First-principles data

With harmonic transition-state theory on r2SCAN+rVV10//rev-vdW-DF2, we obtain for the reaction Hf(CH3O)(MeCp)2(NH2)* → Hf(CH3O)(MeCp)2(NH)* + H* on Hf/N-terminated HfN(100) (remark: the same calculation in rev-vdW-DF2 missed its lab check on barriers) a log10 k_fwd (s⁻¹) at 200 °C of 0.3, a log10 k_fwd (s⁻¹) at 300 °C of 2.5, a log10 k_fwd (s⁻¹) at 400 °C of 4.0 and a common logarithm of the rate constant of the back reaction in s⁻¹ per site, at 300 °C and unit coverages of -1.3. With harmonic transition-state theory on optB88-vdW//rev-vdW-DF2, we obtain for the reaction SiH4* → SiH3* + H* on Si-terminated Mo3Si(110) precovered with 17.7 F per nm² (1.35 nm² cell) (remark: the same calculation in rev-vdW-DF2 missed its lab check on clean surfaces' barriers; the surface itself rearranges; it may split as it lands; the barrier may be too high, as the path starts above the reactants' lowest state; the layer rearranges into a higher form than its reference, and a lower one may exist) a log10 k_fwd (s⁻¹) at 200 °C of -14.3, a log10 k_fwd (s⁻¹) at 300 °C of -10.0 and a log10 k_fwd (s⁻¹) at 400 °C of -7.1. Calculations on the reaction Al(N(CH3)2)3* → Al(N(CH3)2)2* + N(CH3)2* on Al-terminated D023-ZrAl3(110) with harmonic transition-state theory on rev-vdW-DF2 (remark: this method missed its lab check on barriers) yield a log10 k_fwd (s⁻¹) at 200 °C of 6.3, a log10 k_fwd (s⁻¹) at 300 °C of 7.3, a log10 k_fwd (s⁻¹) at 400 °C of 8.1, a common logarithm of the rate constant of the back reaction in s⁻¹ per site, at 300 °C and unit coverages of 0.7 and a common logarithm of the reaction probability per molecule striking the surface from the gas at 300 °C of 0.0. With harmonic transition-state theory on rev-vdW-DF2, we obtain for Mo(acac)3(ads) → Mo(acac)2(ads) + acac(ads) on CO-precovered Mo(110) (8.0 CO/nm²) (1.75 nm² cell, acac: acetylacetonate) (remark: this method missed its lab check on clean surfaces' barriers; a lower path may have been missed; may be too fast, as any rise to the separated fragments isn't counted) a log10 k_fwd (s⁻¹) at 200 °C of 9.3, a log10 k_fwd (s⁻¹) at 300 °C of 10.2 and a log10 k_fwd (s⁻¹) at 400 °C of 10.8.